Calculated properties

According to GGA-PBEsol, Nb4Al2CN (space group P-31m) has a DOS within ~0.4 eV of EF of 0.395 states/eV per atom.